DFT results

crystal; symmetry; system; functional; remark; result
Ru2MoAl7Co; Cm; -; vdW-DF2; -; formation energy per atom -0.42 eV per atom
MgZn6S6Se; R3m; -; PBEsol+D3; -; CBM effective mass 0.16 mₑ
RbKCdO2; I4mm; +3% biaxial strain in the (001) plane; PBEsol+D3(BJ); -; "directional harmonic mean hole mass ⟨1/mh*⟩⁻¹ 1.931 mₑ; strain energy 5.646 meV atom⁻¹; ⟨σ∥⟩ (tension positive) 1.376 GPa"
NbMoTi2O8; C222; -; LAK; doubtful: it includes the strain energy of another functional's geometry; formation energy per atom -2.90 eV per atom